WMoTe4, freestanding sheet
functional: PBEsol
density of states within about 0.4 eV of the Fermi level: 0.259 states/eV per atom